DFT results

formula	case	functional	remark	plane-resolved DOS at E = EF in cation plane no. 1 [per eV per cation]	plane-resolved DOS at E = EF in cation plane no. 2 [per eV per cation]	plane-resolved DOS at E = EF in cation plane no. 3 [per eV per cation]	plane-resolved DOS at E = EF in cation plane no. 4 [per eV per cation]	plane-resolved DOS at E = EF in cation plane no. 5 [per eV per cation]	plane-resolved DOS at E = EF in cation plane no. 6 [per eV per cation]
short-circuited TiN(111)/Hf0.5Zr0.5O2(001)/TiN(111) capacitor with a polar Pca2_1 film and Ti-terminated electrodes	8 cation planes thick, ordered alloy, rock-salt TiN strained to fit the film, abrupt single-domain model, polarization counted from cubic fluorite, with Ta in place of all the outermost cations and 1/2 O added for each outermost cation at its top interface, polarized toward the top interface, planes counted from the interface that the polarization points away from	r²SCAN+rVV10	not checked against measurements	0.22	0.010	0.0012	0.00011	0.00012	0.0010